First-principles data

Al₂BaGaMg [Imm2] by r2SCAN -> lightness (L*) 79, color coordinate a* 1, color parameter b* -3, chroma in the CIE L*a*b* colour space 3
AgP₂PdSr₂ [P6̄m2] by r2SCAN -> lightness (L*) 63, color coordinate a* -6, color parameter b* -8, chroma in the CIE L*a*b* colour space 11
Cu₆In [R3̄] by r2SCAN -> lightness (L*) 85, color coordinate a* 5, color parameter b* 14, chroma in the CIE L*a*b* colour space 15
Cu₂Ni [Pnma] by r2SCAN -> lightness (L*) 83, color coordinate a* 1, color parameter b* 3, chroma in the CIE L*a*b* colour space 3
copper aluminate spinel by r2SCAN -> lightness (L*) 36, color coordinate a* 5, color parameter b* -8, chroma in the CIE L*a*b* colour space 10
La₂Te [Cmcm] by r2SCAN+rVV10 -> lightness (L*) 78, color coordinate a* -2, color parameter b* 28, chroma in the CIE L*a*b* colour space 28
LaNi5In7 [Imm2] by r2SCAN -> lightness (L*) 76, color coordinate a* 1, color parameter b* 0.00, chroma in the CIE L*a*b* colour space 1
Ir₇Y₃Zn₂ [R3̄m] by r2SCAN -> lightness (L*) 83, color coordinate a* 3, color parameter b* 3, chroma in the CIE L*a*b* colour space 4
N₃ScZr₂ [Immm] by r2SCAN -> lightness (L*) 93, color coordinate a* -16, color parameter b* 64, chroma in the CIE L*a*b* colour space 66
SrCuSb [I41md] by r2SCAN+rVV10 -> lightness (L*) 73, color coordinate a* 1, color parameter b* 6, chroma in the CIE L*a*b* colour space 6
NPS₂Sc₄ [P2/m] by r2SCAN -> lightness (L*) 54, color coordinate a* -2, color parameter b* -8, chroma in the CIE L*a*b* colour space 8
CuAu4Ga2 [R-3m] by r2SCAN -> lightness (L*) 86, color coordinate a* 9, color parameter b* 17, chroma in the CIE L*a*b* colour space 20